Computed values

- half-Heusler BiCoHf: PBEsol E_form -0.41 eV/atom
- Hf2PdAl3 (space group R-3m): PBEsol E_form -0.64 eV/atom
- CuIr2Mo (space group P4/mmm): OFR2 E_form -0.12 eV/atom
- HfV3B8 (space group P6/mmm): RPA@r²SCAN E_form -0.77 eV/atom
- Cu2HgSiS4 (space group Pc): N12 E_form -0.36 eV/atom
- Bi2La2O4SeS (space group Pm): HSE06 E_form -2.07 eV/atom
- SnCa2S3 (space group P-3m1): LDA E_form -1.71 eV/atom
- Al2Ga2In3As7 (space group I-4m2): PET-OMAD-S (machine-learned potential) E_form -0.28 eV/atom